* NaS [No. 216]: PET-OMAD-S (machine-learned potential) relative energy E_rel (reference: P-62m structure) 818.8 meV atom⁻¹